Computed values

Compound & Space group & Functional & Remark & Formation energy [eV/atom] \\
\hline
TiW2N & P4/nmm & TM & doubtful: it includes the strain energy of another functional's geometry & -0.8 \\